First-principles data

BeZrB [#109]; PBEsol, quasi-harmonic to first order; average linear thermal expansion coefficient at room temperature (PBEsol) 6.5 10⁻⁶/K; average α$_L$ (PBEsol, 300–1000 K) 8.1 10⁻⁶/K; PBEsol Grüneisen parameter γ at room temperature 1.30
PrRe2B2 [Fddd]; PBEsol, quasi-harmonic to first order; average linear thermal expansion coefficient at room temperature (PBEsol) 5.0 10⁻⁶/K; average α$_L$ (PBEsol, 300–1000 K) 6.0 10⁻⁶/K; PBEsol Grüneisen parameter γ at room temperature 1.29
TbNi2Ge2 [I4/mmm, tetragonal]; PBEsol, quasi-harmonic to first order; average linear thermal expansion coefficient at room temperature (PBEsol) 11.6 10⁻⁶/K; average α$_L$ (PBEsol, 300–1000 K) 12.2 10⁻⁶/K; PBEsol Grüneisen parameter γ at room temperature 1.80; PBEsol thermal pressure coefficient at room temperature 4.54 MPa/K
AlCuLi [#189]; PBEsol, quasi-harmonic to first order; average linear thermal expansion coefficient at room temperature (PBEsol) 18.8 10⁻⁶/K; PBEsol Grüneisen parameter γ at room temperature 1.50